Simulation summary

[RPBE ΔSCF on r2SCAN+rVV10 geometries] clean CoSi2(111) with the surface stacking sequence Si/Co/Si, Hf atom (bonded to 3 N and C, and to 3 Co and Si of the surface) of intact adsorbed HfCp(NMe2)3, adsorbed at a surface density of 0.91 × 10¹⁴ per cm² (remark: its lab check passed, but had no case like this; partly dissociated, with a bond stretched by over 18%; its calibration, in a metal, may not carry over; less sure for a transition metal in a compound): core-level Hf 4f7/2 binding energy (from the Fermi level, calibrated to one measured line) = 15.81 eV
[PBEsol ΔSCF on r2SCAN+rVV10 geometries] bare m-HfO2(-111) surface, surface Hf atom (bonded to 6 O, and to F of the adsorbate; 1.3 Å below the adsorbate-free surface's top heavy atom) beside reacted SiMe3F (split into C3H9Si (on O) and F (on Hf)), adsorbed at a surface density of 0.76 × 10¹⁴ per cm² (remark: its lab check passed, but had no case like this; its calibration, in a metal, may not carry over; other products may be lower; less sure for a transition metal in a compound): core-level Hf 4f7/2 binding energy (from the vacuum level of the adsorbate-free surface, calibrated to one measured line) = 21.32 eV